Calculated properties

| formula | space group | system | method | remark | me* [m₀] |
|---|---|---|---|---|---|
| TiZrCl8 | P2 | - | PBE+D3(BJ) | doubtful | 5.60 |
| Cs2Ca2Br5Cl | I4/mmm | - | DFT (PBE) | - | 0.35 |
| Bi2Sb2Se3TeS2 | Pm | - | PBE+D3 | doubtful: the gap is so narrow that the bands may be inverted | 0.26 |
| ZnSiN2 | P3m1 | - | DFT-LDA | - | 0.29 |
| beta-GaSe | - | free-standing 2D crystal, number of layers: 3 | r2SCAN+D3(BJ) | doubtful | 0.15 |
| BN | P-6m2 | free-standing 2D crystal, number of layers: 2 | DFT-LDA | - | 0.50 |
| Sn5S3Se7 | Cm | free-standing 2D crystal, 1-layer slab | PBE+D3(BJ) | doubtful | 0.34 |
| 3R-MoSe2 | R3m | sheet, 3 layers | PBE+D3(BJ) | - | 0.67 |
| PtSnS2Se2 | P2/m | - | rev-vdW-DF2 | doubtful: the gap is so narrow that the bands may be inverted | 0.26 |
| K2H4PN | Pm | - | r2SCAN meta-GGA | - | 0.45 |
| SnMg2SiN4 | Pc | - | DFT (PBEsol) | - | 0.27 |
| Sb2Ge3O9 | P63/m | free-standing 2D crystal, number of layers: 2 | r2SCAN+D3(BJ) | - | 1.87 |
| VLuSe4 | I41/amd | - | LAK | - | 0.57 |
| ZrHfBa2O6 | P4/mmm | - | DFT (PBEsol) | - | 0.49 |
| GaIn5Te2Se4 | Cm | - | r2SCAN+rVV10 | - | 0.09 |
| NbLa3O7 | Cmcm | - | DFT (PBEsol) | doubtful | 1.44 |
| MoWS2Se2 | Cm | free-standing 2D crystal, 1-layer slab | PBE+D3(BJ) | doubtful | 0.54 |
| HfGeZrTiO8 | I-4 | - | SCAN | - | 2.49 |
| Zr4HfO10 | I4/m | - | DFT (PBE) | - | 0.77 |
| AuGaGeTeSe3 | P1 | - | DFT (PBE) | - | 0.07 |
| Sn2SiGeO8 | Pmmm | - | WC | - | 0.18 |
| KCs5Cl6 | C2/m | - | DFT-LDA | - | 0.48 |
| ScCu2InO4 | C2/m | - | MS2 | - | 0.53 |
| GaInSe2 | Cm | free-standing 2D crystal, number of layers: 2 | r2SCAN meta-GGA | - | 0.16 |